r2SCAN+rVV10 run on AmLaBr4 [C2/c] finished: mean Bader charge (La) = 1.47 e, mean Bader charge (Am) = 1.49 e, mean Bader charge (Br) = -0.74 e
r2SCAN+rVV10 run on BiPbBS4 [P2_1] finished: electron mass (along b) = 0.37 m_e, electron mass (at 2° from the normal to the ab plane) = 0.43 m_e, electron mass (at 2° from a) = 0.99 m_e
DFT (r2SCAN) run on Ca2Pt3AuGa4 [P-4m2] finished: field gradient Vzz (Ca) = 1.10 ×10²¹ V/m², field gradient's asymmetry (Ca) = 0.26, quadrupole coupling size (Ca) = 1.08 MHz, highest NQR line (Ca) = 0.230 MHz
DFT (r2SCAN) run on Zn5MgY6 [Immm] finished: interband ε2 (0.5 eV) = 21, interband ε2 (0.75 eV) = 14, interband ε2 (1 eV) = 15, interband ε2 (1.25 eV) = 18, interband ε2 (1.5 eV) = 20, interband ε2 (2 eV) = 18
r2SCAN+rVV10 run on Sn2Rb2SbAs [P3m1] finished: energy above hull = 13 meV/atom, cohesive energy = 2.86 eV/atom, density = 4.71 g/cm³, formation energy with spin-orbit coupling = -0.446 eV/atom
r2SCAN+rVV10 run on Nb3BrCl7 [Cm] finished: bulk modulus = 31 GPa
r2SCAN+rVV10 run on C3H5N5O2 [C2/c] finished: mean Bader charge (C) = 1.24 e, mean Bader charge (H) = 0.37 e, mean Bader charge (O) = -1.24 e, mean Bader charge (N) = -0.62 e
DFT (r2SCAN) run on V2CsOS2 [P4/mmm] finished: states at the Fermi level = 0.22 per eV per atom